1. K<sub>2</sub>NaCl<sub>3</sub> [P3m1], P3m1 order with 33% unlike pairs: PBE theoretical density 1.974 g/cm³, average nearest-neighbour interatomic distance 3.044 angstrom
2. Co<sub>3</sub>NiSiPb [P3m1], -1.5% uniaxial strain along [0001]: PBEsol (remark: doubtful) net spin moment 0.4 Bohr magnetons per atom
3. hcp metallic silver: r2SCAN (remark: without LO-TO splitting) top zone-centre optical mode 167 cm^-1
4. Ru<sub>3</sub>PtRh<sub>2</sub> [P3m1], -3% biaxial strain in the (0001) plane: LDA total density of states (TDOS) at E<sub>F</sub> 1.131 states/eV per atom, ⟨σ<sub>∥</sub>⟩ (tension positive) -23.17 GPa